[B3LYP-D4/C-PCM] TS1 (GaCl2(H2O)-NHGa(OH)2(H2O) + HF, Ga–N cleavage, GaN cluster model, aq.), 3 further explicit waters, etchant at 1 mol/L, a path on which the metal first binds the new group; at this point: Ga-F forms: Ga–N distance to the leaving group = 1.985 Å, magnitude of the imaginary frequency ν‡ = 92 cm^-1, Ga-F distance (forming bond) = 2.462 Å, ∠(incoming group···central atom–leaving group) = 82 deg
[B3LYP-D4/C-PCM] first transition state in the aqueous cleavage of the Ga-N bond of GaCl2(H2O)-NHGa(OH)2(H2O) (a cluster model of GaN) by H2O2 (keeping its O-O bond), 3 further explicit waters, etchant at 1 mol/L, a path on which the metal first binds the new group; at this point: Ga-O forms and H transfer: Ga–N distance to the leaving group = 1.993 Å, magnitude of the imaginary frequency ν‡ = 613 cm^-1, Ga-O distance (forming bond) = 2.231 Å, ∠(incoming group···central atom–leaving group) = 90 deg
[B3LYP-D4/C-PCM] TS1 (Ga(OH)2(H2O)-NH2 + H3PO4, Ga–N cleavage, GaN cluster model, aq.), 3 further explicit waters, etchant at 1 mol/L, a path on which the metal first binds the new group; at this point: Ga-O forms: Ga–N distance to the leaving group = 2.025 Å, magnitude of the imaginary frequency ν‡ = 78 cm^-1, Ga-O distance (forming bond) = 2.632 Å, ∠(incoming group···central atom–leaving group) = 173 deg